Calculated properties

At the the RPA on parting layers (on PBEsol's orbitals, with r²SCAN+D4's spacing and relaxation) level, zirconium phosphite (Zr(HPO$_{3}$)$_{2}$) [P-3m1] shows a RPA exfoliation energy of 11.3 meV Å⁻².
According to the RPA on parting layers (on PBEsol's orbitals, with r²SCAN+rVV10's spacing and relaxation), InSbSe [P2$_{1}$/m] has a RPA exfoliation energy of 23.9 meV Å⁻².
At the the RPA on parting layers (on PBEsol's orbitals, with r²SCAN+rVV10's spacing and relaxation) level, trigonal diindium trisulfide shows a RPA exfoliation energy of 15.7 meV Å⁻².
At the the RPA on parting layers (on PBEsol's orbitals, with r²SCAN+rVV10's spacing and relaxation) level, Sn$_{2}$GeF$_{8}$ [C2/m] shows a RPA exfoliation energy of 8.5 meV Å⁻².
At the the RPA on parting layers (on PBEsol's orbitals, with rev-vdW-DF2's spacing and relaxation) level, orthorhombic plumbous oxide shows a RPA exfoliation energy of 19.4 meV Å⁻².
According to the RPA on parting layers (on PBEsol's orbitals, with r²SCAN+D4's spacing and relaxation), ThNI [R-3m] has a RPA exfoliation energy of 9.9 meV Å⁻².
At the the RPA on parting layers (on PBEsol's orbitals, with r²SCAN+rVV10's spacing and relaxation) level, Mg2Al2Te2Se3 [P-3m1] shows a RPA exfoliation energy of 10.5 meV Å⁻².
According to the RPA on parting layers (on PBEsol's orbitals, with r²SCAN+rVV10's spacing and relaxation), ZrSn$_{2}$F$_{8}$ [C2/m] has a RPA exfoliation energy of 9.1 meV Å⁻².
At the the RPA on parting layers (on PBEsol's orbitals, with r²SCAN+D4's spacing and relaxation) level, ZrOTe [P4/nmm] shows a RPA exfoliation energy of 18.8 meV Å⁻².
At the the RPA on parting layers (on PBEsol's orbitals, with r²SCAN+rVV10's spacing and relaxation) level, lead monosulfide (PbS) [Cmcm] shows a RPA exfoliation energy of 27.4 meV Å⁻².
At the the RPA on parting layers (on PBEsol's orbitals, with r²SCAN+rVV10's spacing and relaxation) level, PbSnS2 [P21/m] shows a RPA exfoliation energy of 29.7 meV Å⁻².
At the the RPA on parting layers (on PBEsol's orbitals, with r²SCAN+rVV10's spacing and relaxation) level, Ga$_{2}$SnBr$_{6}$ [R3] shows a RPA exfoliation energy of 9.8 meV Å⁻².
At the the RPA on parting layers (on PBEsol's orbitals, with r²SCAN+rVV10's spacing and relaxation) level, Pb2Bi2Se5 [P-3m1] shows a RPA exfoliation energy of 17.4 meV Å⁻².
According to the RPA on parting layers (on PBEsol's orbitals, with r²SCAN+rVV10's spacing and relaxation), FeOCl-type zirconium nitride bromide has a RPA exfoliation energy of 11.2 meV Å⁻².
At the the RPA on parting layers (on PBEsol's orbitals, with r²SCAN+rVV10's spacing and relaxation) level, dithallium carbonate (Tl$_{2}$CO$_{3}$) [C2/m] shows a RPA exfoliation energy of 14.9 meV Å⁻².
At the the RPA on parting layers (on PBEsol's orbitals, with r²SCAN+rVV10's spacing and relaxation) level, 2H-gallium monosulfide shows a RPA exfoliation energy of 13.5 meV Å⁻².